Calculated properties

crystal  space group  case  method  remark  result
α-cristobalite SiO2(101) with 4.9 single silanols per nm²  -  ordered monolayer of the silanetriol C11H26O3Si (O-H* + R-Si(OH)3 → O-Si(OH)2R* + H2O, R = undecyl), 4.9 molecules per nm², 2 per cell  rev-vdW-DF2  this kind of calculation missed its lab check; such changes were mostly too negative; the silanes aren't cross-linked  ΔΦ (vacuum level shift, no band bending) -0.11 eV
amorphous InGaZnO4 generated with a cooling rate of 270 K/ps  -  O atom (bonded to 1 In, 1 Ga and 1 Zn at 1.82 to 2.10 Å), quenched, defect-free, sample ID 5  r²SCAN with semicore states  such values missed their lab check; a learned potential made the glass  C_Q(¹⁷O) 5.36 MHz
elementary step HI* + Cl* ⟶ HCl* + I* on Cl-precovered Ru(0001) at 7.9 Cl per nm²  -  A = 1.02 nm²  harmonic transition-state theory on RPBE//rev-vdW-DF2  the barrier may be too high, as the path starts above the reactants' lowest state  log10 kb (s⁻¹ per site, unit coverages) at 300 °C -6.6
polar orthorhombic hafnium oxide  Pca2_1, no. 29  nitrogen atom occupying an oxygen lattice site (NO), most stable configuration of each charge state  DD-r²SCAN  not checked against measurements  relaxation volume at charge +1, Fermi level at the top of the valence band 4.6 Å3; defect relaxation volume in charge state +1 at EF = E_CBM 6.4 Å3; sensitivity of the defect formation energy to biaxial tensile strain in the (001) plane, charge state +1, electron chemical potential at the VBM -44 meV/%; strain derivative of the defect formation energy under uniaxial tension along [100], charge state +1, Fermi level at the VBM 28 meV/%
non-crystalline Si3N4 with areal densities of 4.3 F and 4.3 NH per square nanometre  -  reaction BuSH → SBu* + H* (by S-H scission, opening one of the surface's Si-N bonds; BuSH = butanethiol), supercell area of 1.16 nm²  HSE06-D3(BJ)//r²SCAN+rVV10  not checked against measurements; its edge-sharing tetrahedra may be unusually reactive; one patch of a glass that a learned potential made; the slab has a lower form  reaction energy from the separated reactants to the adsorbed products -0.72 eV
AlH2 adsorbed on the Mo(110) surface  -  -  RPBE//rev-vdW-DF2  the same calculation in rev-vdW-DF2 missed its lab check; some starts fell apart, so it may be short-lived  E_f relative to Al(s) and H2(g) -1.07 eV
(0001) face of 4H-SiC with a single hydrogen atom on every outermost silicon  -  reaction Si-H* + BuSH → Si-SBu* + H2 (BuSH = butanethiol), 0.98 nm² slab cell, gas phase at 10 Pa  transition-state theory on HSE06-D3(BJ)//r²SCAN+rVV10  r2SCAN+rVV10 missed its lab check on sticking probabilities; on the hexagonally stacked one of this polytype's two terraces  Arrhenius activation energy at 250 °C, relative to the adsorbed state 2.08 eV; base-10 logarithm of the unimolecular rate constant from the adsorbed state in s⁻¹ at 250 °C -8.3; common logarithm of the rate coefficient for the reverse process (per second) at 250 °C -12.7; base-10 logarithm of the reactive sticking coefficient, 250 °C -21.0